Simulation summary

| Formula | Case | Functional | Remark | Result |
|---|---|---|---|---|
| amorphous Ga-Zn oxide (Ga:Zn = 1:5) | Zn atom (bonded to 4 O; 2.52 Å from the defect) at interstitial H (charge +1; as a hydroxyl; nearest metals Zn at 2.5 Å, Zn at 2.5 Å, Zn at 2.6 Å, Zn at 2.8 Å and Zn at 2.9 Å) | LAK on r2SCAN geometries | such values missed their lab check; a learned potential made the glass; includes a lasting rearrangement of the glass | ⁶⁷Zn NQCC (C_Q) 28.3 MHz |
| amorphous Ga-Zn mixed oxide with a molar Ga-to-Zn ratio of 1:2 | Zn atom (bonded to 4 O at 1.97 to 2.00 Å), quenched, defect-free, sample ID 6 | r2SCAN meta-GGA | such values missed their lab check; a learned potential made the glass | ⁶⁷Zn NQCC (C_Q) -13.6 MHz; quadrupolar asymmetry 0.61 |
| amorphous In-Zn oxide (In:Zn = 1:5) | Zn atom (bonded to 4 O; 3.81 Å from the defect) at interstitial H (charge -1; as H on metal; nearest metals Zn at 1.7 Å, Zn at 1.8 Å, Zn at 2.2 Å, Zn at 2.7 Å and Zn at 2.7 Å) | HSE06 on r2SCAN geometries | such values missed their lab check; a learned potential made the glass; usually not the lowest form at this charge | ⁶⁷Zn NQCC (C_Q) 17.6 MHz |